Computed values

Task: estimate the r2SCAN+rVV10 result for a substrate-free HfO2 film with a thickness of 5 cation layers, cut parallel to the (111) plane of the polar Pca21 crystal (c as the polar axis, uptake of 5 H2O per surface in a 45 Å² cell) (remark: not checked against measurements).
Answer: average M–O_3c bond length on the positive polar face 2.10 Å, average Bader charge on O atoms bonded to 3 cations at the positively polarized surface -1.32 e, average M–O_4c bond length on the positive polar face 2.19 Å, average Bader charge on O atoms bonded to 4 cations at the positively polarized surface -1.34 e, d_avg(OH–cation) for 1-coordinate OH at the positive polar surface 2.12 Å and average net Bader charge of 1-fold cation-coordinated OH at the positive polar surface -0.70 e

Task: estimate the r2SCAN+rVV10 result for a substrate-free Hf0.5Zr0.5O2 film with a thickness of 8 cation layers, cut parallel to the (011) plane of the polar Pca21 crystal (polar along c, Hf and Zr ordered in alternate layers, after adsorption of 4 H2O on each face of the 37 Å² cell) (remark: not checked against measurements).
Answer: mean bond distance from O to its 3 nearest-neighbor cations at the surface the polarization points away from 2.07 Å, ⟨q_Bader⟩ of O bound to 3 cations at the P− face -1.28 e, mean bond distance of OH with 1 neighboring cation at the surface with negative polarization charge 2.07 Å, avg. Bader partial charge of OH (bound to 1 cation, negative polar surface) -0.67 e, average bond length of OH coordinated to 2 cations on the negatively polarized surface 2.16 Å and average Bader charge of OH coordinated to 2 cations on the negatively polarized surface -0.70 e

Q: What does r2SCAN+rVV10 give for a substrate-free ZrO2 film with a thickness of 6 cation layers, cut parallel to the (001) plane of the polar Pca21 crystal (1 adsorbed H2O per face in a 27 Å² cell, negative face given 1 H⁺ taken from the positive face, polar direction c) (remark: not checked against measurements)?
A: The mean bond distance from O to its 3 nearest-neighbor cations at the surface the polarization points away from is 2.12 Å, the ⟨q_Bader⟩ of O bound to 3 cations at the P− face is -1.33 e, the mean bond distance of OH with 1 neighboring cation at the surface with negative polarization charge is 2.05 Å, the avg. Bader partial charge of OH (bound to 1 cation, negative polar surface) is -0.69 e, the average bond length of OH coordinated to 2 cations on the negatively polarized surface is 2.19 Å and the average Bader charge of OH coordinated to 2 cations on the negatively polarized surface is -0.68 e.